Relaxed structures from a DFT study of Ta at the coincidence interface of Mo(110) with Ti(0001)

They can include metastable forms and reference structures, such as a clean host or a free molecule. Learned potentials proposed many of the starting structures, and made any amorphous part.

A periodic cell (Mo89TaTi56), relaxed in r2SCAN with the first 29 atoms held:
146
Lattice="0 7.7175 0 -13.6428 0 0 -0.4604 0.2847 22.5876" pbc="T T T"
Ti -8.291 3.054 19.287
Ti -9.329 5.986 19.28
Ti -10.351 1.197 19.369
Ti -13.25 1.734 19.386
Ti -2.464 1.994 19.376
Ti -5.329 2.305 19.384
Ti -11.328 4.028 19.397
Ti -0.557 4.403 19.378
Ti -3.414 4.654 19.372
Ti -6.286 5.035 19.383
Ti -12.299 6.763 19.404
Ti -1.513 7.059 19.379
Ti -4.371 7.33 19.373
Ti -7.268 7.846 19.357
Mo -0.627 0.633 21.62
Mo -8.83 0.688 21.631
Mo -3.367 0.73 21.611
Mo -9.736 3.237 21.642
Mo -1.538 3.235 21.611
Mo -4.283 3.332 21.618
Mo -13.357 5.752 21.632
Mo -2.453 5.841 21.608
Mo -7.922 5.859 21.638
Mo -5.194 5.923 21.632
Mo -11.559 0.61 21.684
Mo -6.092 0.772 21.662
Mo -12.452 3.169 21.651
Mo -7.003 3.317 21.664
Mo -10.648 5.784 21.671
Mo -12.914 1.677 1.249
Mo -1.997 1.696 1.231
Mo -2.908 4.275 1.232
Mo -0.179 4.252 1.238
Mo -1.089 6.831 1.233
Mo -3.815 6.853 1.239
Mo -10.168 1.668 1.283
Mo -7.457 1.711 1.296
Mo -4.727 1.711 1.25
Mo -11.084 4.238 1.267
Mo -8.361 4.268 1.304
Mo -5.638 4.291 1.257
Mo -12 6.817 1.262
Mo -9.262 6.822 1.3
Mo -6.55 6.863 1.276
Mo -11.101 0.408 3.484
Mo -8.357 0.41 3.487
Mo -5.619 0.409 3.485
Mo -2.904 0.413 3.476
Mo -0.185 0.404 3.474
Mo -12.008 2.976 3.477
Mo -9.276 2.986 3.491
Mo -6.529 2.98 3.492
Mo -3.808 2.989 3.479
Mo -1.094 2.98 3.473
Mo -12.918 5.545 3.475
Mo -10.188 5.557 3.493
Mo -7.438 5.552 3.49
Mo -4.715 5.558 3.481
Mo -1.997 5.555 3.474
Mo -12.925 1.7 5.705
Mo -10.188 1.697 5.707
Mo -7.436 1.712 5.699
Mo -4.712 1.707 5.722
Mo -1.996 1.692 5.721
Mo -11.106 4.27 5.704
Mo -8.354 4.27 5.706
Mo -5.62 4.282 5.721
Mo -2.902 4.271 5.722
Mo -0.186 4.265 5.714
Mo -12.016 6.841 5.705
Mo -9.274 6.831 5.692
Mo -3.805 6.843 5.72
Mo -1.092 6.837 5.718
Mo -6.532 6.85 5.721
Mo -11.111 0.398 7.902
Ta -8.374 0.442 7.926
Mo -0.17 0.395 7.945
Mo -11.996 2.963 7.921
Mo -9.293 3.025 7.902
Mo -6.539 3.012 7.944
Mo -12.906 5.529 7.937
Mo -10.186 5.556 7.899
Mo -7.45 5.569 7.936
Mo -5.607 0.431 7.952
Mo -2.904 0.411 7.967
Mo -3.807 2.997 7.965
Mo -1.086 2.971 7.954
Mo -4.715 5.571 7.964
Mo -1.99 5.551 7.963
Mo -12.921 1.63 10.123
Mo -7.439 1.801 10.132
Mo -13.813 4.188 10.148
Mo -8.349 4.332 10.119
Mo -12.005 6.805 10.135
Mo -6.548 6.942 10.15
Mo -10.169 1.707 10.165
Mo -1.99 1.657 10.174
Mo -4.725 1.755 10.175
Mo -11.091 4.257 10.159
Mo -2.901 4.264 10.181
Mo -5.633 4.357 10.163
Mo -1.076 6.775 10.166
Mo -9.276 6.863 10.171
Mo -3.813 6.868 10.182
Ti -2.885 0.383 12.421
Ti -5.743 0.645 12.42
Ti -8.644 1.136 12.426
Ti -11.708 2.183 12.444
Ti -0.975 2.752 12.421
Ti -3.835 3.037 12.418
Ti -6.69 3.329 12.395
Ti -12.702 5.024 12.417
Ti -1.934 5.436 12.424
Ti -4.793 5.695 12.419
Ti -7.66 6.05 12.406
Ti -13.662 7.768 12.41
Ti -9.644 4.046 12.495
Ti -10.681 6.962 12.531
Ti -7.326 0.234 14.712
Ti -10.33 1.063 14.734
Ti -13.243 1.583 14.747
Ti -2.47 2.006 14.739
Ti -5.364 2.44 14.72
Ti -8.277 3.045 14.722
Ti -11.349 3.833 14.73
Ti -0.552 4.308 14.742
Ti -3.436 4.707 14.742
Ti -6.351 5.182 14.707
Ti -9.29 5.916 14.75
Ti -1.51 7.025 14.736
Ti -4.399 7.423 14.736
Ti -12.321 6.571 14.75
Ti -5.751 0.776 17.049
Ti -6.679 3.501 17.046
Ti -2.877 0.36 17.056
Ti -8.649 1.276 17.069
Ti -11.671 2.111 17.087
Ti -0.948 2.654 17.062
Ti -3.84 3.058 17.06
Ti -9.684 4.117 17.053
Ti -12.63 4.888 17.091
Ti -1.91 5.376 17.053
Ti -4.796 5.769 17.055
Ti -7.633 6.235 17.06
Ti -10.708 7.006 17.07
Ti -13.623 7.637 17.081

A periodic cell (Mo89TaTi56), relaxed in r2SCAN with the first 29 atoms held:
146
Lattice="0 7.7175 0 -13.6428 0 0 -0.4604 0.2847 22.5876" pbc="T T T"
Ti -8.291 3.054 19.287
Ti -9.329 5.986 19.28
Ti -10.351 1.197 19.369
Ti -13.25 1.734 19.386
Ti -2.464 1.994 19.376
Ti -5.329 2.305 19.384
Ti -11.328 4.028 19.397
Ti -0.557 4.403 19.378
Ti -3.414 4.654 19.372
Ti -6.286 5.035 19.383
Ti -12.299 6.763 19.404
Ti -1.513 7.059 19.379
Ti -4.371 7.33 19.373
Ti -7.268 7.846 19.357
Mo -0.627 0.633 21.62
Mo -8.83 0.688 21.631
Mo -3.367 0.73 21.611
Mo -9.736 3.237 21.642
Mo -1.538 3.235 21.611
Mo -4.283 3.332 21.618
Mo -13.357 5.752 21.632
Mo -2.453 5.841 21.608
Mo -7.922 5.859 21.638
Mo -5.194 5.923 21.632
Mo -11.559 0.61 21.684
Mo -6.092 0.772 21.662
Mo -12.452 3.169 21.651
Mo -7.003 3.317 21.664
Mo -10.648 5.784 21.671
Mo -4.725 1.712 1.249
Mo -1.998 1.695 1.231
Mo -2.907 4.276 1.232
Mo -0.18 4.252 1.238
Mo -1.089 6.832 1.233
Mo -3.816 6.852 1.239
Mo -12.912 1.678 1.251
Mo -10.168 1.668 1.283
Mo -7.456 1.71 1.295
Mo -11.083 4.239 1.268
Mo -8.36 4.268 1.303
Mo -5.64 4.29 1.259
Mo -12.002 6.816 1.26
Mo -9.262 6.823 1.301
Mo -6.549 6.864 1.274
Mo -11.098 0.408 3.488
Mo -8.354 0.409 3.489
Mo -5.62 0.409 3.486
Mo -2.903 0.413 3.476
Mo -0.186 0.404 3.474
Mo -12.009 2.976 3.476
Mo -9.273 2.985 3.488
Mo -6.526 2.98 3.488
Mo -3.809 2.988 3.479
Mo -1.093 2.98 3.474
Mo -12.917 5.546 3.474
Mo -10.19 5.557 3.49
Mo -7.44 5.552 3.492
Mo -4.714 5.559 3.482
Mo -1.999 5.556 3.474
Mo -12.924 1.694 5.708
Mo -10.19 1.686 5.692
Mo -7.441 1.701 5.714
Mo -4.712 1.702 5.72
Mo -1.997 1.695 5.721
Mo -11.103 4.273 5.707
Mo -8.346 4.281 5.692
Mo -5.622 4.283 5.722
Mo -2.901 4.268 5.723
Mo -0.188 4.269 5.71
Mo -12.018 6.842 5.704
Mo -9.267 6.84 5.704
Mo -3.807 6.846 5.723
Mo -1.091 6.835 5.718
Mo -6.53 6.853 5.718
Mo -11.087 0.394 7.904
Mo -8.365 0.424 7.922
Mo -0.175 0.389 7.946
Mo -12.017 2.962 7.917
Ta -9.282 3.006 7.911
Mo -6.518 3.008 7.94
Mo -12.906 5.534 7.94
Mo -10.194 5.58 7.896
Mo -7.456 5.591 7.938
Mo -5.624 0.428 7.954
Mo -2.899 0.413 7.966
Mo -3.812 2.992 7.965
Mo -1.081 2.972 7.955
Mo -1.993 5.547 7.964
Mo -4.716 5.576 7.961
Mo -12.919 1.629 10.123
Mo -7.442 1.787 10.118
Mo -8.346 4.345 10.135
Mo -12.007 6.802 10.133
Mo -6.541 6.943 10.145
Mo -10.181 1.696 10.183
Mo -1.991 1.658 10.175
Mo -4.724 1.753 10.174
Mo -13.816 4.19 10.152
Mo -11.08 4.26 10.162
Mo -2.903 4.263 10.178
Mo -5.637 4.355 10.162
Mo -1.077 6.773 10.168
Mo -9.263 6.875 10.151
Mo -3.816 6.87 10.179
Ti -2.887 0.385 12.422
Ti -5.747 0.649 12.413
Ti -8.639 1.148 12.429
Ti -0.978 2.754 12.421
Ti -3.836 3.039 12.419
Ti -6.692 3.333 12.402
Ti -12.698 5.026 12.414
Ti -1.936 5.436 12.423
Ti -4.794 5.695 12.42
Ti -7.661 6.056 12.4
Ti -13.663 7.77 12.41
Ti -11.715 2.187 12.457
Ti -9.654 4.047 12.508
Ti -10.678 6.971 12.517
Ti -7.323 0.237 14.709
Ti -10.329 1.065 14.738
Ti -2.471 2.009 14.739
Ti -5.364 2.441 14.719
Ti -8.276 3.046 14.727
Ti -11.354 3.837 14.735
Ti -0.551 4.311 14.74
Ti -3.438 4.708 14.741
Ti -6.354 5.185 14.707
Ti -9.293 5.925 14.745
Ti -12.317 6.575 14.746
Ti -1.51 7.025 14.735
Ti -4.401 7.425 14.735
Ti -13.249 1.583 14.75
Ti -5.751 0.777 17.048
Ti -6.678 3.501 17.047
Ti -2.877 0.36 17.055
Ti -8.65 1.276 17.068
Ti -11.67 2.112 17.088
Ti -0.949 2.656 17.063
Ti -3.841 3.058 17.061
Ti -9.684 4.12 17.053
Ti -12.632 4.891 17.092
Ti -1.911 5.376 17.053
Ti -4.798 5.77 17.055
Ti -7.633 6.235 17.059
Ti -10.71 7.007 17.069
Ti -13.623 7.637 17.081

A periodic cell (Mo89TaTi56), relaxed in r2SCAN with the first 29 atoms held:
146
Lattice="0 7.7175 0 -13.6428 0 0 -0.4604 0.2847 22.5876" pbc="T T T"
Ti -8.291 3.054 19.287
Ti -9.329 5.986 19.28
Ti -10.351 1.197 19.369
Ti -13.25 1.734 19.386
Ti -2.464 1.994 19.376
Ti -5.329 2.305 19.384
Ti -11.328 4.028 19.397
Ti -0.557 4.403 19.378
Ti -3.414 4.654 19.372
Ti -6.286 5.035 19.383
Ti -12.299 6.763 19.404
Ti -1.513 7.059 19.379
Ti -4.371 7.33 19.373
Ti -7.268 7.846 19.357
Mo -0.627 0.633 21.62
Mo -8.83 0.688 21.631
Mo -3.367 0.73 21.611
Mo -9.736 3.237 21.642
Mo -1.538 3.235 21.611
Mo -4.283 3.332 21.618
Mo -13.357 5.752 21.632
Mo -2.453 5.841 21.608
Mo -7.922 5.859 21.638
Mo -5.194 5.923 21.632
Mo -11.559 0.61 21.684
Mo -6.092 0.772 21.662
Mo -12.452 3.169 21.651
Mo -7.003 3.317 21.664
Mo -10.648 5.784 21.671
Mo -4.725 1.71 1.249
Mo -1.998 1.694 1.231
Mo -2.906 4.275 1.232
Mo -0.179 4.251 1.237
Mo -1.087 6.831 1.235
Mo -3.815 6.851 1.239
Mo -12.913 1.677 1.25
Mo -10.167 1.667 1.283
Mo -7.457 1.709 1.296
Mo -11.082 4.238 1.27
Mo -8.358 4.268 1.302
Mo -5.638 4.289 1.257
Mo -12 6.816 1.262
Mo -9.26 6.821 1.299
Mo -6.548 6.862 1.274
Mo -11.097 0.404 3.482
Mo -8.353 0.407 3.488
Mo -5.619 0.408 3.486
Mo -2.902 0.412 3.476
Mo -0.186 0.402 3.472
Mo -12.008 2.973 3.477
Mo -9.272 2.981 3.494
Mo -6.526 2.979 3.489
Mo -3.808 2.987 3.478
Mo -1.092 2.979 3.474
Mo -12.915 5.544 3.477
Mo -7.438 5.549 3.489
Mo -10.184 5.552 3.489
Mo -4.712 5.557 3.481
Mo -1.997 5.553 3.475
Mo -12.922 1.694 5.71
Mo -10.175 1.703 5.691
Mo -7.438 1.701 5.711
Mo -4.712 1.699 5.724
Mo -1.997 1.692 5.717
Mo -11.099 4.268 5.704
Mo -8.346 4.267 5.704
Mo -5.623 4.278 5.723
Mo -2.901 4.265 5.723
Mo -0.187 4.26 5.712
Mo -12.018 6.829 5.691
Mo -9.263 6.835 5.706
Mo -6.529 6.844 5.715
Mo -3.806 6.843 5.724
Mo -1.092 6.829 5.717
Ta -11.081 0.393 7.911
Mo -8.345 0.436 7.917
Mo -5.629 0.424 7.949
Mo -0.192 0.389 7.947
Mo -11.998 2.974 7.922
Mo -9.277 3.004 7.905
Mo -6.535 3.007 7.938
Mo -12.9 5.524 7.943
Mo -10.168 5.535 7.896
Mo -7.452 5.58 7.935
Mo -2.897 0.406 7.966
Mo -3.809 2.985 7.964
Mo -1.086 2.969 7.959
Mo -1.992 5.539 7.964
Mo -4.716 5.568 7.96
Mo -12.915 1.618 10.129
Mo -7.436 1.775 10.11
Mo -8.343 4.322 10.121
Mo -12.004 6.779 10.149
Mo -6.541 6.93 10.141
Mo -10.165 1.711 10.181
Mo -4.728 1.748 10.168
Mo -1.995 1.653 10.181
Mo -13.817 4.178 10.154
Mo -11.083 4.251 10.161
Mo -5.639 4.348 10.157
Mo -2.905 4.257 10.18
Mo -1.079 6.767 10.173
Mo -9.265 6.865 10.154
Mo -3.818 6.864 10.176
Ti -2.895 0.383 12.421
Ti -5.753 0.649 12.411
Ti -8.652 1.177 12.431
Ti -0.984 2.756 12.421
Ti -3.844 3.038 12.419
Ti -6.702 3.338 12.394
Ti -12.71 5.039 12.417
Ti -1.943 5.437 12.423
Ti -4.801 5.697 12.419
Ti -7.675 6.07 12.396
Ti -13.672 7.776 12.419
Ti -11.728 2.215 12.454
Ti -9.669 4.085 12.507
Ti -10.693 7.011 12.525
Ti -7.333 0.25 14.706
Ti -10.339 1.081 14.739
Ti -2.477 2.012 14.739
Ti -5.374 2.448 14.715
Ti -8.287 3.064 14.724
Ti -11.361 3.846 14.74
Ti -0.557 4.315 14.742
Ti -3.444 4.713 14.74
Ti -6.362 5.194 14.702
Ti -9.302 5.939 14.747
Ti -1.517 7.029 14.737
Ti -4.408 7.432 14.733
Ti -13.25 1.59 14.753
Ti -12.324 6.581 14.751
Ti -5.755 0.781 17.047
Ti -6.681 3.506 17.045
Ti -2.881 0.364 17.056
Ti -8.652 1.282 17.068
Ti -11.674 2.118 17.09
Ti -0.952 2.66 17.063
Ti -3.844 3.061 17.06
Ti -9.687 4.126 17.054
Ti -12.637 4.895 17.094
Ti -1.914 5.379 17.054
Ti -4.801 5.774 17.054
Ti -7.636 6.241 17.057
Ti -10.713 7.013 17.071
Ti -13.627 7.641 17.083

A periodic cell (Mo89TaTi56), relaxed in r2SCAN with the first 29 atoms held:
146
Lattice="0 7.7175 0 -13.6428 0 0 -0.4604 0.2847 22.5876" pbc="T T T"
Ti -8.291 3.054 19.287
Ti -9.329 5.986 19.28
Ti -10.351 1.197 19.369
Ti -13.25 1.734 19.386
Ti -2.464 1.994 19.376
Ti -5.329 2.305 19.384
Ti -11.328 4.028 19.397
Ti -0.557 4.403 19.378
Ti -3.414 4.654 19.372
Ti -6.286 5.035 19.383
Ti -12.299 6.763 19.404
Ti -1.513 7.059 19.379
Ti -4.371 7.33 19.373
Ti -7.268 7.846 19.357
Mo -0.627 0.633 21.62
Mo -8.83 0.688 21.631
Mo -3.367 0.73 21.611
Mo -9.736 3.237 21.642
Mo -1.538 3.235 21.611
Mo -4.283 3.332 21.618
Mo -13.357 5.752 21.632
Mo -2.453 5.841 21.608
Mo -7.922 5.859 21.638
Mo -5.194 5.923 21.632
Mo -11.559 0.61 21.684
Mo -6.092 0.772 21.662
Mo -12.452 3.169 21.651
Mo -7.003 3.317 21.664
Mo -10.648 5.784 21.671
Mo -12.914 1.676 1.249
Mo -4.726 1.71 1.249
Mo -1.997 1.695 1.231
Mo -2.907 4.275 1.232
Mo -0.177 4.252 1.24
Mo -1.089 6.83 1.233
Mo -3.815 6.852 1.239
Mo -10.167 1.668 1.285
Mo -7.456 1.711 1.294
Mo -11.082 4.237 1.268
Mo -8.359 4.267 1.303
Mo -5.638 4.29 1.257
Mo -12.001 6.817 1.262
Mo -9.261 6.822 1.3
Mo -6.551 6.862 1.276
Mo -11.1 0.406 3.484
Mo -8.356 0.407 3.492
Mo -5.619 0.409 3.487
Mo -2.904 0.412 3.475
Mo -0.185 0.403 3.474
Mo -12.006 2.974 3.481
Mo -9.27 2.982 3.49
Mo -6.527 2.978 3.489
Mo -3.807 2.987 3.478
Mo -1.093 2.979 3.474
Mo -12.919 5.545 3.472
Mo -10.187 5.554 3.487
Mo -7.438 5.55 3.488
Mo -4.714 5.557 3.482
Mo -1.997 5.554 3.474
Mo -12.926 1.693 5.707
Mo -10.183 1.694 5.704
Mo -7.438 1.7 5.71
Mo -4.713 1.703 5.723
Mo -1.996 1.69 5.721
Mo -11.106 4.258 5.691
Mo -8.35 4.266 5.708
Mo -5.621 4.275 5.719
Mo -2.902 4.269 5.723
Mo -0.187 4.261 5.713
Mo -12.015 6.842 5.707
Mo -9.259 6.849 5.69
Mo -3.805 6.841 5.724
Mo -1.093 6.836 5.714
Mo -6.531 6.852 5.719
Mo -11.095 0.414 7.902
Mo -8.372 0.443 7.923
Mo -0.176 0.392 7.949
Mo -11.991 2.954 7.923
Mo -9.27 2.983 7.903
Mo -6.535 3.002 7.942
Mo -12.924 5.53 7.937
Ta -10.181 5.558 7.906
Mo -7.433 5.584 7.931
Mo -5.624 0.431 7.95
Mo -2.902 0.405 7.966
Mo -3.808 2.991 7.964
Mo -1.086 2.964 7.955
Mo -1.989 5.545 7.964
Mo -4.721 5.568 7.961
Mo -12.922 1.621 10.123
Mo -7.434 1.781 10.111
Mo -8.351 4.323 10.124
Mo -12 6.8 10.136
Mo -6.544 6.935 10.143
Mo -10.173 1.705 10.167
Mo -1.993 1.653 10.177
Mo -4.727 1.751 10.17
Mo -13.815 4.184 10.153
Mo -11.087 4.243 10.178
Mo -5.637 4.348 10.162
Mo -2.904 4.26 10.178
Mo -1.081 6.771 10.173
Mo -9.259 6.882 10.165
Mo -3.817 6.864 10.177
Ti -2.891 0.382 12.421
Ti -5.749 0.645 12.412
Ti -8.648 1.155 12.42
Ti -11.717 2.198 12.446
Ti -0.981 2.753 12.42
Ti -3.84 3.037 12.419
Ti -6.699 3.332 12.394
Ti -12.709 5.03 12.424
Ti -1.941 5.435 12.423
Ti -4.797 5.693 12.42
Ti -7.667 6.058 12.403
Ti -13.665 7.771 12.41
Ti -9.653 4.065 12.518
Ti -10.695 6.98 12.527
Ti -7.328 0.24 14.707
Ti -10.335 1.073 14.734
Ti -13.247 1.585 14.747
Ti -2.473 2.008 14.739
Ti -5.368 2.443 14.716
Ti -8.277 3.049 14.727
Ti -11.358 3.838 14.738
Ti -0.558 4.31 14.744
Ti -3.441 4.709 14.742
Ti -6.359 5.185 14.704
Ti -1.512 7.026 14.735
Ti -4.405 7.426 14.734
Ti -9.296 5.93 14.751
Ti -12.323 6.576 14.754
Ti -5.753 0.778 17.047
Ti -6.68 3.502 17.046
Ti -2.88 0.361 17.055
Ti -8.651 1.277 17.068
Ti -11.672 2.112 17.087
Ti -0.95 2.656 17.062
Ti -3.842 3.059 17.06
Ti -9.686 4.121 17.053
Ti -12.635 4.891 17.093
Ti -1.912 5.378 17.054
Ti -4.8 5.771 17.055
Ti -7.633 6.237 17.059
Ti -10.711 7.009 17.07
Ti -13.626 7.639 17.082

A slab (Mo89TaTi56, net moment 15.3 μB), relaxed in r2SCAN with the first 29 atoms held:
146
Lattice="0 7.7175 0 -13.6428 0 0 0 0 33.23" pbc="T T F"
Ti -8.291 3.054 13.339
Ti -9.329 5.986 13.331
Ti -7.268 0.128 13.408
Ti -10.351 1.197 13.42
Ti -13.25 1.734 13.438
Ti -2.464 1.994 13.427
Ti -5.329 2.305 13.435
Ti -11.328 4.028 13.448
Ti -0.557 4.403 13.429
Ti -3.414 4.654 13.423
Ti -6.286 5.035 13.434
Ti -1.513 7.059 13.43
Ti -4.371 7.33 13.424
Ti -12.299 6.763 13.455
Mo -11.559 0.61 15.735
Mo -0.627 0.633 15.671
Mo -8.83 0.688 15.682
Mo -3.367 0.73 15.662
Mo -6.092 0.772 15.713
Mo -12.452 3.169 15.702
Mo -9.736 3.237 15.693
Mo -1.538 3.235 15.662
Mo -7.003 3.317 15.715
Mo -4.283 3.332 15.669
Mo -13.357 5.752 15.683
Mo -10.648 5.784 15.722
Mo -2.453 5.841 15.659
Mo -7.922 5.859 15.689
Mo -5.194 5.923 15.683
Ti -2.847 0.354 6.503
Ti -5.771 0.869 6.512
Ti -8.691 1.436 6.549
Ti -0.887 2.575 6.522
Ti -3.816 3.099 6.499
Ti -6.745 3.623 6.519
Ti -12.584 4.787 6.544
Ti -1.868 5.323 6.512
Ti -4.792 5.84 6.506
Ti -7.72 6.387 6.532
Ti -13.558 7.543 6.534
Ti -11.606 2.021 6.558
Ti -9.655 4.205 6.571
Ti -10.627 6.973 6.572
Ti -7.359 0.356 8.717
Ti -13.221 1.525 8.728
Ti -2.489 2.038 8.696
Ti -5.396 2.556 8.691
Ti -8.325 3.121 8.738
Ti -11.281 3.737 8.743
Ti -0.551 4.273 8.715
Ti -3.461 4.776 8.698
Ti -6.381 5.313 8.698
Ti -12.252 6.492 8.735
Ti -1.523 7.015 8.701
Ti -4.431 7.522 8.696
Ti -10.294 0.976 8.756
Ti -9.306 5.912 8.755
Ti -2.871 0.361 11.104
Ti -5.748 0.802 11.102
Ti -0.941 2.639 11.117
Ti -3.835 3.069 11.105
Ti -6.679 3.531 11.103
Ti -9.683 4.14 11.144
Ti -1.906 5.366 11.108
Ti -4.793 5.79 11.105
Ti -7.64 6.264 11.125
Ti -13.61 7.617 11.134
Ti -8.656 1.307 11.153
Ti -11.661 2.092 11.158
Ti -12.625 4.869 11.15
Ti -10.697 6.997 11.151
Mo -13.368 1.962 17.888
Mo -10.627 1.953 17.925
Mo -7.919 1.994 17.935
Mo -5.187 1.996 17.884
Mo -2.455 1.98 17.867
Mo -11.539 4.523 17.908
Mo -0.634 4.536 17.875
Mo -8.822 4.552 17.942
Mo -6.1 4.576 17.895
Mo -3.365 4.56 17.865
Mo -12.457 7.1 17.902
Mo -9.721 7.107 17.94
Mo -7.014 7.147 17.911
Mo -4.275 7.138 17.875
Mo -1.545 7.116 17.868
Mo -11.553 0.691 20.128
Mo -8.816 0.693 20.135
Mo -6.081 0.697 20.124
Mo -3.359 0.699 20.109
Mo -0.638 0.688 20.114
Mo -12.463 3.259 20.124
Mo -9.731 3.269 20.136
Mo -6.991 3.266 20.128
Mo -4.268 3.275 20.112
Mo -1.547 3.265 20.11
Mo -13.369 5.83 20.115
Mo -10.644 5.839 20.135
Mo -7.901 5.837 20.134
Mo -5.177 5.845 20.113
Mo -2.453 5.84 20.11
Mo -13.368 1.98 22.349
Mo -5.175 1.984 22.35
Mo -2.45 1.982 22.343
Mo -3.359 4.557 22.345
Mo -1.541 7.125 22.346
Mo -10.638 1.98 22.358
Mo -7.904 1.983 22.357
Mo -11.549 4.553 22.357
Mo -8.817 4.554 22.357
Mo -6.081 4.557 22.358
Mo -0.637 4.552 22.351
Mo -12.463 7.125 22.357
Mo -9.725 7.126 22.358
Mo -6.994 7.129 22.357
Mo -4.264 7.13 22.351
Mo -11.546 0.698 24.587
Mo -8.816 0.697 24.593
Mo -6.085 0.694 24.591
Mo -3.36 0.692 24.581
Mo -0.638 0.703 24.6
Mo -12.455 3.273 24.591
Mo -9.726 3.269 24.593
Mo -6.995 3.269 24.588
Mo -4.26 3.264 24.6
Mo -1.538 3.275 24.58
Mo -13.362 5.847 24.585
Mo -10.638 5.845 24.593
Mo -7.903 5.84 24.594
Mo -5.179 5.836 24.585
Mo -2.449 5.842 24.586
Mo -13.331 1.986 26.724
Mo -10.634 1.991 26.714
Mo -7.905 1.98 26.714
Mo -5.207 1.983 26.723
Mo -11.546 4.571 26.716
Mo -8.814 4.553 26.712
Mo -6.089 4.558 26.722
Mo -3.375 4.581 26.725
Mo -0.638 4.554 26.72
Mo -12.45 7.129 26.722
Mo -9.725 7.136 26.712
Mo -6.992 7.116 26.716
Mo -4.258 7.133 26.72
Mo -1.52 7.105 26.725
Ta -2.448 1.985 26.818

A slab (Mo89TaTi56, net moment 15.3 μB), relaxed in r2SCAN with the first 29 atoms held:
146
Lattice="0 7.7175 0 -13.6428 0 0 0 0 33.23" pbc="T T F"
Ti -8.291 3.054 13.339
Ti -9.329 5.986 13.331
Ti -7.268 0.128 13.408
Ti -10.351 1.197 13.42
Ti -13.25 1.734 13.438
Ti -2.464 1.994 13.427
Ti -5.329 2.305 13.435
Ti -11.328 4.028 13.448
Ti -0.557 4.403 13.429
Ti -3.414 4.654 13.423
Ti -6.286 5.035 13.434
Ti -1.513 7.059 13.43
Ti -4.371 7.33 13.424
Ti -12.299 6.763 13.455
Mo -11.559 0.61 15.735
Mo -0.627 0.633 15.671
Mo -8.83 0.688 15.682
Mo -3.367 0.73 15.662
Mo -6.092 0.772 15.713
Mo -12.452 3.169 15.702
Mo -9.736 3.237 15.693
Mo -1.538 3.235 15.662
Mo -7.003 3.317 15.715
Mo -4.283 3.332 15.669
Mo -13.357 5.752 15.683
Mo -10.648 5.784 15.722
Mo -2.453 5.841 15.659
Mo -7.922 5.859 15.689
Mo -5.194 5.923 15.683
Ti -2.846 0.354 6.506
Ti -5.769 0.868 6.515
Ti -0.886 2.575 6.525
Ti -3.814 3.098 6.502
Ti -6.744 3.623 6.523
Ti -12.584 4.786 6.547
Ti -1.867 5.323 6.515
Ti -4.791 5.84 6.509
Ti -7.719 6.386 6.535
Ti -13.556 7.543 6.537
Ti -8.691 1.436 6.553
Ti -11.604 2.021 6.561
Ti -9.654 4.205 6.574
Ti -10.627 6.973 6.577
Ti -7.358 0.356 8.72
Ti -13.219 1.525 8.73
Ti -2.489 2.037 8.698
Ti -5.395 2.556 8.693
Ti -8.324 3.121 8.741
Ti -11.28 3.737 8.745
Ti -0.55 4.273 8.718
Ti -3.46 4.776 8.7
Ti -6.38 5.312 8.701
Ti -12.252 6.492 8.738
Ti -1.523 7.015 8.704
Ti -4.43 7.522 8.699
Ti -10.293 0.976 8.759
Ti -9.305 5.911 8.758
Ti -2.871 0.361 11.105
Ti -5.746 0.801 11.103
Ti -0.94 2.64 11.118
Ti -3.834 3.068 11.107
Ti -6.678 3.53 11.104
Ti -9.682 4.14 11.144
Ti -1.906 5.367 11.109
Ti -4.792 5.789 11.106
Ti -7.64 6.263 11.127
Ti -13.609 7.617 11.134
Ti -8.654 1.306 11.155
Ti -11.662 2.093 11.159
Ti -12.625 4.87 11.153
Ti -10.697 6.998 11.152
Mo -10.628 1.949 17.924
Mo -13.37 1.957 17.889
Mo -7.923 1.99 17.934
Mo -5.19 1.994 17.885
Mo -2.459 1.976 17.865
Mo -11.542 4.519 17.909
Mo -8.824 4.548 17.942
Mo -0.636 4.532 17.875
Mo -6.105 4.572 17.895
Mo -3.369 4.557 17.866
Mo -12.459 7.097 17.902
Mo -9.725 7.103 17.941
Mo -7.016 7.144 17.913
Mo -4.28 7.134 17.874
Mo -1.548 7.112 17.869
Mo -11.558 0.684 20.131
Mo -8.82 0.687 20.138
Mo -6.09 0.692 20.124
Mo -3.367 0.695 20.107
Mo -0.645 0.683 20.111
Mo -12.464 3.251 20.122
Mo -9.734 3.261 20.137
Mo -6.995 3.26 20.131
Mo -4.275 3.269 20.112
Mo -1.552 3.259 20.109
Mo -13.376 5.824 20.114
Mo -10.646 5.832 20.134
Mo -7.907 5.831 20.136
Mo -5.182 5.84 20.115
Mo -2.461 5.836 20.104
Mo -13.376 1.974 22.348
Mo -2.462 1.973 22.345
Mo -3.368 4.544 22.345
Mo -0.649 4.537 22.333
Mo -12.46 7.129 22.34
Mo -4.276 7.121 22.345
Mo -1.556 7.122 22.343
Mo -10.64 1.975 22.361
Mo -7.912 1.976 22.363
Mo -5.183 1.972 22.354
Mo -11.55 4.543 22.357
Mo -8.82 4.544 22.359
Mo -6.093 4.549 22.359
Mo -9.731 7.122 22.361
Mo -7.001 7.118 22.362
Mo -11.555 0.698 24.602
Mo -8.823 0.693 24.602
Mo -6.092 0.684 24.596
Mo -3.371 0.685 24.593
Mo -0.649 0.705 24.592
Mo -12.459 3.245 24.596
Mo -9.73 3.262 24.603
Mo -7 3.263 24.599
Mo -4.275 3.255 24.592
Mo -1.552 3.251 24.594
Ta -13.375 5.834 24.584
Mo -10.627 5.834 24.598
Mo -7.917 5.833 24.602
Mo -5.178 5.831 24.596
Mo -2.478 5.832 24.589
Mo -13.376 1.977 26.731
Mo -10.637 1.982 26.732
Mo -7.915 1.977 26.723
Mo -5.18 1.965 26.722
Mo -2.467 1.969 26.73
Mo -8.82 4.546 26.73
Mo -6.092 4.545 26.72
Mo -3.364 4.538 26.725
Mo -0.654 4.529 26.75
Mo -11.555 4.553 26.724
Mo -9.736 7.128 26.726
Mo -7.002 7.113 26.721
Mo -4.276 7.116 26.729
Mo -1.551 7.118 26.722
Mo -12.454 7.143 26.751
